DFT results

At the HSE03 level, the (112̄0) surface plane of Sn₂AgAuCo (space group P3m1) (6.5 Å thick layer) shows a magnetization M of 0.37 μB per atom.